Calculated properties

According to HSE06, C12H8O4N2 (space group P-1) has a computed E_g of 3.36 eV.
According to r²SCAN, AgCa₃Cu₈ (space group #160) has a computed E_g of 0.00 eV.
According to HSE06, Br₆CsVY (space group #149) has a computed E_g of 4.01 eV.
At the r²SCAN+rVV10 level, Cl₇Pu₃Te (space group #156) shows a computed E_g of 0.94 eV.